{"formula": "C2H6O", "sg": "Pc", "xc": "r2SCAN+rVV10", "elastic constant (C11) [GPa]": 17.8, "elastic constant (C12) [GPa]": 9.4, "elastic constant (C13) [GPa]": 7.6, "elastic constant (C22) [GPa]": 14.6, "elastic constant (C23) [GPa]": 6.4, "elastic constant (C33) [GPa]": 23.5}
{"formula": "CaY₂PdO₆", "sg": "P2₁/c", "xc": "DFT (r2SCAN)", "elastic constant (C46) [GPa]": 2.9}
{"formula": "LaRu₂B₆", "sg": "Immm", "xc": "DFT (r2SCAN)", "elastic constant (C11) [GPa]": 370, "elastic constant (C12) [GPa]": 192, "elastic constant (C13) [GPa]": 112, "elastic constant (C22) [GPa]": 393, "elastic constant (C23) [GPa]": 161, "elastic constant (C33) [GPa]": 506}
{"formula": "Y₂Ag₂In", "sg": "P4/mbm", "xc": "DFT (r2SCAN)", "elastic constant (C11) [GPa]": 112, "elastic constant (C12) [GPa]": 49.9, "elastic constant (C13) [GPa]": 62.8, "elastic constant (C33) [GPa]": 85.8, "elastic constant (C44) [GPa]": 39.4, "elastic constant (C66) [GPa]": 29.0}
{"formula": "Ti₆RhGa₅", "sg": "Immm", "xc": "DFT (r2SCAN)", "elastic constant (C44) [GPa]": 96.3, "elastic constant (C55) [GPa]": 69.7, "elastic constant (C66) [GPa]": 106}
{"formula": "Sr2MoO5", "sg": "P1", "xc": "DFT (r2SCAN)", "elastic constant (C24) [GPa]": -0.1, "elastic constant (C25) [GPa]": 0.7, "elastic constant (C26) [GPa]": 1.4, "elastic constant (C34) [GPa]": 0.1, "elastic constant (C35) [GPa]": 0.0, "elastic constant (C36) [GPa]": -2.0}
{"formula": "Pt₂Au", "sg": "P3̄m1", "xc": "DFT (r2SCAN)", "elastic constant (C11) [GPa]": 328, "elastic constant (C12) [GPa]": 193, "elastic constant (C13) [GPa]": 180, "elastic constant (C33) [GPa]": 301, "elastic constant (C44) [GPa]": 25.7, "elastic constant (C14) [GPa]": -11.5}
{"formula": "Ti₅AgZn₄", "sg": "P4/mmm", "xc": "DFT (r2SCAN)", "elastic constant (C11) [GPa]": 199, "elastic constant (C12) [GPa]": 49.8, "elastic constant (C13) [GPa]": 96.3, "elastic constant (C33) [GPa]": 160, "elastic constant (C44) [GPa]": 100, "elastic constant (C66) [GPa]": 42.2}
{"formula": "Nb₃Se₅", "sg": "P1", "xc": "DFT (r2SCAN)", "elastic constant (C44) [GPa]": 49.7, "elastic constant (C55) [GPa]": 57.6, "elastic constant (C66) [GPa]": 49.3, "elastic constant (C14) [GPa]": 3.8, "elastic constant (C15) [GPa]": -0.5, "elastic constant (C16) [GPa]": 2.3}
{"formula": "wolframite-type MnReO₄", "xc": "r2SCAN+U", "elastic constant (C44) [GPa]": 67.7, "elastic constant (C55) [GPa]": 70.8, "elastic constant (C66) [GPa]": 53.0, "elastic constant (C15) [GPa]": 5.5, "elastic constant (C25) [GPa]": -6.6, "elastic constant (C35) [GPa]": 12.2}
{"formula": "Er2Ti3Si4", "sg": "P41212", "xc": "DFT (r2SCAN)", "elastic constant (C11) [GPa]": 220, "elastic constant (C12) [GPa]": 81.1, "elastic constant (C13) [GPa]": 60.3, "elastic constant (C33) [GPa]": 255, "elastic constant (C44) [GPa]": 83.1, "elastic constant (C66) [GPa]": 110}
{"formula": "Y3PdIn3Ge2", "sg": "P-62m", "xc": "DFT (r2SCAN)", "elastic constant (C11) [GPa]": 115, "elastic constant (C12) [GPa]": 69.1, "elastic constant (C13) [GPa]": 55.3, "elastic constant (C33) [GPa]": 145, "elastic constant (C44) [GPa]": 60.5}